Calculated properties

Task: estimate the r2SCAN meta-GGA result for the (100) face of CoAlGe (P4/nmm) (11.7 Å thick film).
Answer: work function 4.78 eV

Task: estimate the DFT (PBEsol) result for Np2Pd2In (P4/mbm) (remark: not the ground state).
Answer: lattice constant a 7.502 Å, lattice constant c 3.776 Å, density 12.53 g/cm³, mean distance to the nearest neighbour 2.835 Å and shortest distance between two atoms 2.799 Å

Task: estimate the HSE06 hybrid DFT result for the (100) surface of Fe8Zn (I4/mmm) (8.4 Å film).
Answer: net magnetic moment 2.62 μB/atom

Q: What does N12 give for a thin (110)-oriented layer of TiRh8 (~11 Å slab cut parallel to {100} of the cubic parent structure, with Pt occupying the outermost Rh sites)?
A: The density of states within about 0.2 eV of the Fermi level is 1.117 states/eV per atom.

Q: What does r2SCAN meta-GGA give for the (001) surface of Ca3FeN3 (Cmcm) (12.4 Å film)?
A: The ionization energy is 3.15 eV.

Q: What does rev-vdW-DF2 give for a two-dimensional crystal of monoclinic molybdenum ditelluride (1L nanosheet)?
A: The cleavage energy is 0.35 J/m2.

Q: What does HSEsol give for the (10-10) face of Sc3PtGa5 (P-62m) (17.2 Å thick film)?
A: The density of states within about 0.2 eV of the Fermi level is 0.307 states/eV per atom.

Task: estimate the HSE06 hybrid DFT result for the (10-10) surface of BaTiV2O8 (P-3m1) (14.3 Å film).
Answer: theoretical band gap 3.88 eV

Task: estimate the DFT (PBEsol) result for ordered Mg0.4Zn0.6S (I-4m2).
Answer: formation energy -1.05 eV/atom

Task: estimate the WC result for BaSnS3 (C2/m).
Answer: volume 27.4 Å³/atom

Q: What does mTASK give for a neutral Cu vacancy in BaMgCuAs2 (I-4m2) (25-atom simulation cell)?
A: The density of states within about 0.4 eV of the Fermi level is 0.498 states/eV per atom.

Task: estimate the r2SCAN meta-GGA result for the (100) face of FrCuO2 (Cmcm) (5.5 Å thick film).
Answer: ionization energy 3.06 eV

Task: estimate the DFT (PBEsol) result for ordered MgTe0.75S0.25 (Cm).
Answer: longitudinal speed of sound in a polycrystal 3.961 km/s, transverse speed of sound in a polycrystal 1.853 km/s and elastic Debye temperature 199.3 K

Q: What does r2SCAN+D3(BJ) give for N-site Si in pyrite-type GeN2 (Pa-3) (1-in-16 replacement) (remark: doubtful: it includes the strain energy of another functional's geometry)?
A: The substitution energy is 4.51 eV.

Task: estimate the DFT (PBEsol) result for Ba substituting for Sr in SrPd3Au2 (P6/mmm) (1 in 6).
Answer: density of states within about 0.4 eV of the Fermi level 0.594 states/eV per atom

Task: estimate the DFT-LDA result for N substituting for O (next to 2 Ge and 1 Ti) in TiGeO4 (Pmc21) (1 in 16).
Answer: net spin moment of the cell 0.999 μB and largest spin moment on one atom 0.511 μB